* MnP-type PtSi: rev-vdW-DF2 phonon cutoff frequency ν_max, excluding LO–TO splitting 402 cm-1, phonon zero-point energy 0.037 eV atom⁻¹, phonon entropy at 298 K per mole of formula units 64.6 J/(mol K)